Calculated properties

At the PBEsol on rescaled r2SCAN geometries level, a substrate-free layer, 0.47 nm thick, parallel to the (111) plane of scandium trialuminide (Pm-3m, No. 221) (2 atomic layers thick, [1-21] transport direction, T = 300 K) (remark: not checked against measurements) shows a σ/σ_bulk (same constant τ) of 0.636.